BEEF-vdW gives LuAu2 (P6/mmm) an atomic volume of 21.7 Å³ per atom.